A surface Ru atom (bonded to O and 9 Ru, and to O of the adsorbate; 1.1 Å below the adsorbate-free surface's top heavy atom; one of 2 alike) beside intact adsorbed MoO2Cl2 on 0.25 ML O(hcp)/Ru(0001)-(2×2) (surface coverage 0.99 nm⁻²) was studied in PBEsol ΔSCF on r2SCAN+rVV10 geometries (remark: its lab check passed, but had no case like this; at best metastable, as a reacted form is lower), where its Ru 3d5/2 XPS peak position on a Fermi-referenced binding-energy scale calibrated with one measured line equals 280.15 eV and its ΔBE(Ru 3d5/2) vs. the substrate peak equals 0.15 eV. SiH3F* dissociation to SiH2F* + H* over the Ru/Si-terminated CsCl-type RuSi(110) slab was studied in harmonic transition-state theory on rev-vdW-DF2 (remark: this method missed its lab check on barriers; it probably has a faster way to split), where its log10 kf(200 °C) in s⁻¹ equals 10.0, its log10 kf(300 °C) in s⁻¹ equals 10.7, its log10 kf(400 °C) in s⁻¹ equals 11.1, its log10(k_rev/s⁻¹) at 300 °C, per site at unit coverages equals 10.3 and its log10 of the reactive sticking coefficient at 300 °C equals 0.0. A Hf atom (bonded to 4 Br, and to 4 Mo of the surface) of intact adsorbed HfBr4 on adsorbate-free Mo(110) (surface coverage 0.89 nm⁻²) was studied in r2SCAN on r2SCAN+rVV10 geometries (remark: partly dissociated, with a bond stretched by over 18%), where its Bader atomic charge q(Hf) in the electronic ground state equals 1.46 e, its Hf Bader charge (core-hole state, incl. hole charge) equals 0.97 e and its number of electrons gained by the adsorbate on core-hole formation from Bader analysis, which overestimates the charge transfer equals 1.34. HfCp(NMe2)3 adsorbed on fluorinated wurtzite ZnO(10-10), with 11.9 F per nm² (molecularly adsorbed at 0.50 per nm²) was studied in r2SCAN+rVV10 (remark: not checked against measurements; the surface is metastable, as it has a lower form; a bond of the surface opens), where its adsorption energy (negative if bound) equals -2.62 eV.